First-principles data

Calculations on SrRhAl₆ (P4/mmm) with DFT-PBEsol yield a volume of 19 Å³ per atom.
Calculations on Pt₅Al (Cmmm) with PET-OMAD-S (machine-learned potential) yield a volume of 15 Å³ per atom.
Calculations on K₂GaH₅ (P4/mmm) with SevenNet-0 (machine-learned potential) yield a volume of 16 Å³ per atom.
With PBEsol+D3, we obtain for MgZn₂N₂ (P3̄m1) (-1% isotropic strain within the (0001) plane) a volume of 10 Å³ per atom.